At the harmonic phonons (r2SCAN+U, with PBEsol+U's Born charges) level, Li3Co5O10 [C2/m] (element: Li) shows a square root of the one-axis MSD of lithium atoms at 0 K calculated with r²SCAN+U of 0.093 Å and a square root of the one-axis MSD of lithium atoms at 298 K calculated with r²SCAN+U of 0.130 Å.